{"formula": "Ce6Mg23Ge", "sg": "Fm-3m, cubic", "xc": "r²SCAN", "mean atoms-in-molecules (AIM) basin volume for Ce [Å^3]": 28.5, "mean atoms-in-molecules (AIM) basin volume for Mg [Å^3]": 24.8, "mean atoms-in-molecules (AIM) basin volume for Ge [Å^3]": 34.4}
{"formula": "CoAsTe", "sg": "P2_13, cubic", "xc": "r²SCAN", "volume [A^3/atom]": 17.9}
{"formula": "GaICl", "sg": "C2/m", "xc": "r²SCAN+rVV10", "energy above the ground-state hull [meV per atom]": 15, "crystal binding energy relative to isolated atoms [eV per atom]": 2.80, "density ρ [g/cm³]": 3.79, "formation energy with SOC [eV per atom]": -0.856}
{"formula": "CsDyZnTe3", "sg": "Cmcm, orthorhombic", "xc": "r²SCAN+rVV10", "mean atoms-in-molecules (AIM) basin volume for Cs [Å^3]": 38.9, "mean atoms-in-molecules (AIM) basin volume for Dy [Å^3]": 17.5, "mean atoms-in-molecules (AIM) basin volume for Zn [Å^3]": 16.4, "mean atoms-in-molecules (AIM) basin volume for Te [Å^3]": 46.6}
{"formula": "titanium disulfide", "sg": "P6_3/mmc, hexagonal", "xc": "HSE", "computed energy band gap [eV]": 0.59, "lab value": "TiS2 (1T, P-3m1): band gap 0.17 eV"}
{"formula": "La2Cu2Au", "sg": "C2/m, monoclinic", "xc": "r²SCAN", "occupation n_5d per La atom": 2.3, "normalized first moment of the occupied La 5d projected density of states about EF [eV]": -2.07, "occupation n_4f per La atom": 0.2, "normalized first moment of the occupied La 4f projected density of states about EF [eV]": -1.98, "occupation n_3d per Cu atom": 9.7, "normalized first moment of the occupied Cu 3d projected density of states about EF [eV]": -3.04}
{"formula": "VMo2", "sg": "Cmcm, orthorhombic", "xc": "r²SCAN", "mean net atomic charge of V from Bader analysis [e]": 0.65, "mean net atomic charge of Mo from Bader analysis [e]": -0.33}
{"formula": "InCrSe3", "sg": "Cmc2_1, orthorhombic", "xc": "r²SCAN+rVV10", "elastic stiffness C11 [GPa]": 101, "elastic stiffness C12 [GPa]": 18.7, "elastic stiffness C13 [GPa]": 38.0, "elastic stiffness C22 [GPa]": 40.5, "elastic stiffness C23 [GPa]": 16.4, "elastic stiffness C33 [GPa]": 125}
{"formula": "C9H9NO2", "sg": "P-1, triclinic", "xc": "r²SCAN+rVV10", "me* at 15° from [011] [m₀]": 1.4, "me* at 26° from [101] [m₀]": 3.4, "me* at 9° from [11−1] [m₀]": 5.8}
{"formula": "CeInOSe2", "sg": "P4/nmm", "xc": "r²SCAN", "computed energy band gap [eV]": 0.00}
{"formula": "Ba2HfTiSe6", "sg": "R-3m", "xc": "r²SCAN+rVV10", "mean atoms-in-molecules (AIM) basin volume for Ba [Å^3]": 28.3, "mean atoms-in-molecules (AIM) basin volume for Hf [Å^3]": 12.7, "mean atoms-in-molecules (AIM) basin volume for Ti [Å^3]": 9.4, "mean atoms-in-molecules (AIM) basin volume for Se [Å^3]": 31.9}
{"formula": "LaTaO4", "sg": "C2/c", "xc": "r²SCAN + spin-orbit coupling", "magnitude of the valence-band spin splitting [meV]": 0.00, "k-linear spin-splitting coefficient of the valence band [eV Å]": 0.00, "conduction-band spin splitting Δc [meV]": 0.00, "CB spin-splitting coefficient α [eV Å]": 0.00}